{"formula": "tungsten disilicide (WSi2)", "sg": "I4/mmm, tetragonal", "case": "Sb diffusion via vacancies, Si-site substitutional–vacancy pair, vacancy also on the Si site", "xc": "r2SCAN meta-GGA", "Bader charge of Sb in the lowest-energy configuration [e]": -0.10, "Sb magnetic moment in the lowest-energy configuration [Bohr magnetons]": 0, "ground-state relaxation volume [Å3]": 6.4, "shortest Sb–W interatomic distance in the most stable configuration [angstrom]": 2.65, "shortest Sb–Si interatomic distance in the most stable configuration [angstrom]": 2.79}
{"formula": "hafnium carbide (HfC)", "sg": "Fm-3m, cubic", "case": "added Sb atom, occupying a C site after displacing its C atom", "xc": "r2SCAN meta-GGA", "q_Bader(Sb) [e]": -0.96, "μ(Sb) [Bohr magnetons]": 0, "relaxation volume ΔV_rel [Å3]": 33.0, "nearest Sb–Hf separation [angstrom]": 2.57, "nearest Sb–C separation [angstrom]": 2.71}